quartz-type BAsO₄, holes
functional: r2SCAN with spin–orbit coupling
remark: The holes are so heavy that they may hop rather than move in bands, which the calculation assumes
thermoelectric power at 900 K and a carrier density of 1e+18 cm⁻³: 887 μV/K
thermoelectric power at 900 K and a carrier density of 1e+19 cm⁻³: 689 μV/K
thermoelectric power at 900 K and a carrier density of 1e+20 cm⁻³: 491 μV/K
thermoelectric power at 900 K and a carrier density of 1e+21 cm⁻³: 292 μV/K

Mg₃SeS₂ (Cc), holes
functional: r2SCAN with spin–orbit coupling
thermoelectric power at 900 K and a carrier density of 1e+18 cm⁻³: 790 μV/K
thermoelectric power at 900 K and a carrier density of 1e+19 cm⁻³: 592 μV/K
thermoelectric power at 900 K and a carrier density of 1e+20 cm⁻³: 394 μV/K
thermoelectric power at 900 K and a carrier density of 1e+21 cm⁻³: 201 μV/K

Al₂SbP (I4̄2d), conduction-band electrons
functional: r2SCAN with spin–orbit coupling
thermoelectric power at 900 K and a carrier density of 1e+18 cm⁻³: -620 μV/K
thermoelectric power at 900 K and a carrier density of 1e+19 cm⁻³: -423 μV/K
thermoelectric power at 900 K and a carrier density of 1e+20 cm⁻³: -234 μV/K
thermoelectric power at 900 K and a carrier density of 1e+21 cm⁻³: -90 μV/K

Be(H₂PO₂)₂ (P4₁2₁2), holes
functional: r2SCAN with spin–orbit coupling
thermoelectric power at 900 K and a carrier density of 1e+18 cm⁻³: 794 μV/K
thermoelectric power at 900 K and a carrier density of 1e+19 cm⁻³: 595 μV/K
thermoelectric power at 900 K and a carrier density of 1e+20 cm⁻³: 397 μV/K
thermoelectric power at 900 K and a carrier density of 1e+21 cm⁻³: 199 μV/K

Er₂Si₂O₇ (C2/m), conduction-band electrons
functional: r2SCAN with spin–orbit coupling
thermoelectric power at 900 K and a carrier density of 1e+18 cm⁻³: -550 μV/K
thermoelectric power at 900 K and a carrier density of 1e+19 cm⁻³: -353 μV/K
thermoelectric power at 900 K and a carrier density of 1e+20 cm⁻³: -169 μV/K

Sr₂Ca(BO₃)₂ (C2/m), conduction-band electrons
functional: r2SCAN with spin–orbit coupling
thermoelectric power at 900 K and a carrier density of 1e+18 cm⁻³: -578 μV/K
thermoelectric power at 900 K and a carrier density of 1e+19 cm⁻³: -380 μV/K
thermoelectric power at 900 K and a carrier density of 1e+20 cm⁻³: -193 μV/K
thermoelectric power at 900 K and a carrier density of 1e+21 cm⁻³: -61 μV/K

Sr5CaAl2O8F2 (Fmm2), electrons
functional: HSE06 with spin–orbit coupling
thermoelectric power at 900 K and a carrier density of 1e+18 cm⁻³: -521 μV/K
thermoelectric power at 900 K and a carrier density of 1e+19 cm⁻³: -325 μV/K
thermoelectric power at 900 K and a carrier density of 1e+20 cm⁻³: -147 μV/K

Cu₃VTe₃S (R3m), conduction-band electrons
functional: r2SCAN with spin–orbit coupling
remark: The undoped crystal's own electrons and holes change the coefficient by 10 μV/K or more up to 10¹⁹ per cm³ at 600 K and up to 10²⁰ at 900 K, and the second set's often at heavier doping and lower temperature too. Those values, of which some even have their sign reversed, hang on the gap, and on giving electrons and holes the same relaxation time. r2SCAN usually makes a gap too narrow. HSE06 gives these bands a gap of 0.99 eV
thermoelectric power at 900 K and a carrier density of 1e+18 cm⁻³: 241 μV/K
thermoelectric power at 900 K and a carrier density of 1e+19 cm⁻³: 118 μV/K
thermoelectric power at 900 K and a carrier density of 1e+20 cm⁻³: -392 μV/K
thermoelectric power at 900 K and a carrier density of 1e+21 cm⁻³: -254 μV/K

AgGaSnTe₄ (I4̄), holes
functional: r2SCAN with spin–orbit coupling
remark: The undoped crystal's own electrons and holes change the coefficient by 10 μV/K or more up to 10¹⁹ per cm³ at 900 K, and the second set's often at heavier doping and lower temperature too. Those values hang on the gap, and on giving electrons and holes the same relaxation time. r2SCAN usually makes a gap too narrow. HSE06 gives these bands a gap of 0.96 eV
thermoelectric power at 900 K and a carrier density of 1e+18 cm⁻³: 184 μV/K
thermoelectric power at 900 K and a carrier density of 1e+19 cm⁻³: 395 μV/K
thermoelectric power at 900 K and a carrier density of 1e+20 cm⁻³: 242 μV/K
thermoelectric power at 900 K and a carrier density of 1e+21 cm⁻³: 111 μV/K

KBa4Sb3O (I4/mcm), electrons
functional: r2SCAN with spin–orbit coupling
remark: The undoped crystal's own electrons and holes change the coefficient by 10 μV/K or more up to 10¹⁸ per cm³ at 900 K, and the second set's often at heavier doping and lower temperature too. Those values hang on the gap, and on giving electrons and holes the same relaxation time. r2SCAN usually makes a gap too narrow. HSE06 gives these bands a gap of 1.59 eV
thermoelectric power at 900 K and a carrier density of 1e+18 cm⁻³: -717 μV/K
thermoelectric power at 900 K and a carrier density of 1e+19 cm⁻³: -556 μV/K
thermoelectric power at 900 K and a carrier density of 1e+20 cm⁻³: -358 μV/K
thermoelectric power at 900 K and a carrier density of 1e+21 cm⁻³: -150 μV/K

α-Ce(SO₄)₂·4H₂O, holes
functional: HSE06 with spin–orbit coupling
remark: The holes are so heavy that they may hop rather than move in bands, which the calculation assumes
thermoelectric power at 900 K and a carrier density of 1e+18 cm⁻³: 868 μV/K
thermoelectric power at 900 K and a carrier density of 1e+19 cm⁻³: 669 μV/K
thermoelectric power at 900 K and a carrier density of 1e+20 cm⁻³: 471 μV/K
thermoelectric power at 900 K and a carrier density of 1e+21 cm⁻³: 274 μV/K

ScNb₃(PO₄)₆ (R3), conduction-band electrons
functional: HSE06 with spin–orbit coupling
remark: The electrons are so heavy that they may hop rather than move in bands, which the calculation assumes
thermoelectric power at 900 K and a carrier density of 1e+18 cm⁻³: -795 μV/K
thermoelectric power at 900 K and a carrier density of 1e+19 cm⁻³: -597 μV/K
thermoelectric power at 900 K and a carrier density of 1e+20 cm⁻³: -398 μV/K
thermoelectric power at 900 K and a carrier density of 1e+21 cm⁻³: -197 μV/K